Ni3Rb2O4 in R-3m, no. 166
functional: r2SCAN+rVV10
formation energy per atom: -1.28 eV per atom

MnMg2O3 in C2/m, no. 12
functional: r2SCAN+U
maximum atomic magnetic moment μ_max: 4.23 Bohr magnetons
saturation magnetisation μ_0M_s: 0.00 T
energy of the lowest non-ferromagnetic order relative to the ferromagnetic state: -37 meV per magnetic atom